DFT results

According to r²SCAN+rVV10+SOC, a Cu$_5$GePt$_4$(100) slab [P-1] (8.5 Å thick) has a work function φ of 4.98 eV.